Computed values

- monoclinic HfO2 (P21/c), interstitial Ir, charge 0, spin 1/2, about C1 symmetry, nucleus: O with 3 Hf at 2.05 to 2.18 Å and 1 Ir at 2.47 Å, 2.47 Å from the atom with the most spin: DD-PBE0 on HSE06 geometries (remark: this charge is never the stable one) a_iso(¹⁷O) -70.1 MHz, electron–nuclear dipolar coupling constant T for ¹⁷O (A∥ = A_iso + 2T) -22.2 MHz, Voronoi spin population of the atom 0.148 electrons